HSE06 + Boltzmann transport with a constant mean free path predicts that YNiGa2 (Cmcm) (r2SCAN structure, axes a < c < b) (remark: the same calculation in r2SCAN missed its lab check; so anisotropic that a polycrystal's value can lie far from the mean) has an apparent carrier density from the size of the mean Hall coefficient at 295 K of 2.09 ×10²² cm⁻³ and a Hall mobility at 295 K per nm of mean free path of 1.73 cm²/(V s).
transition-state theory on r2SCAN-D4//PBE0-D3(BJ) gives the gas-phase reaction Sb(NHMe)3 → SbH(NHMe)2 + HN=CH2 (remark: not checked against measurements) a log10 of the high-pressure rate constant in s⁻¹ (200 °C) of -6.9, a log10 of the high-pressure rate constant in s⁻¹ (300 °C) of -3.4 and a log10 of the high-pressure rate constant in s⁻¹ (400 °C) of -0.9.
r2SCAN+rVV10 predicts that Ga-doped monoclinic Hf$_{0.5}$Zr$_{0.5}$O$_2$ (P21/c) with Ga on 12.5% of cation sites and charge-compensating vacancies on 3.12% of O sites (Hf$_{14}$Zr$_{14}$Ga$_4$O$_{62}$ SQS supercell, one configuration, matched to the polar phase's (111) plane at 0% biaxial strain, own lowest-energy orientation) (remark: not checked against measurements; the monoclinic phase is strongly distorted) has a mean static permittivity (at fixed strain) of 23.9, a static permittivity normal to the film (at fixed strain, with its long axis at about 55° to the film's normal, its twofold axis at about 55° to the film's normal and the normal within its acute angle) of 21.4, a mean optical permittivity of 4.60, a lowest principal static permittivity (at fixed strain) of 16.8, a middle principal static permittivity (at fixed strain) of 22.3 and a highest principal static permittivity (at fixed strain) of 32.5.
RPBE gives the (1 $\bar{1}$ 0)/(5 $\bar{1}$ $\bar{1}$2) asymmetric GB (θ = 70°) of WSi$_2$ (C11b) (remark: not checked against measurements) a grain boundary energy of 1.6 J/m².